We ran DD-RSH-CAM on a K interstitial defect in In4AsP3 (P-43m, cubic) (an ordered alloy) and found that its d_min(K–In), q = +1 is 2.89 Å.